Calculated properties

Q: What does HSE06 hybrid DFT give for an O vacancy near the interface between monoclinic HfO2(001) and amorphous SiO2, HfO2 on top (0.8 Å into the monoclinic HfO2 from interface 2, total charge 0, reaction: among the atoms of the O vacancy + H2, a step that forms Hf-H) (remark: one path at one site in one model; the start was held apart, and is no minimum; not checked against measurements)?
A: The EIS relative to neutral site + H2(g) is -0.36 eV.